| Formula | Case | Method | Remark | Initial-state O 1s binding-energy shift (relative to its element's mean in the defect-free film) [eV] | Initial-state O 1s binding-energy shift (relative to the same atom without the defect) [eV] |
|---|---|---|---|---|---|
| amorphous In-Ga-Zn oxide (In:Ga:Zn = 2:1:2) | O atom (bonded to 2 In, 1 Ga and 1 Zn; 2.68 Å from the defect) at interstitial H (charge -1; as a hydroxyl; nearest metals Zn at 2.4 Å, In at 2.5 Å, Zn at 2.7 Å, In at 2.9 Å and In at 3.0 Å) | r²SCAN | not checked against measurements; a learned potential made the glass; it may ionize in a larger cell; metals trap two of the electrons, and in HSE06 such forms are almost never as stable as charge +1; without the cell's charged background, about 0.2 eV higher per unit of positive charge; with the core hole its sign may differ | 0.41 | -0.03 |